BN [P-6m2, #187] by DFT-LDA -> formation energy -1.57 eV per atom [lab value: BN (hexagonal (graphite-like), P63/mmc): formation enthalpy -254 kJ/mol]
Sn$_2$GaInNi$_4$ [Pmmm, #47] by r2SCAN meta-GGA (remark: doubtful: it includes the strain energy of another functional's geometry) -> formation energy -0.09 eV per atom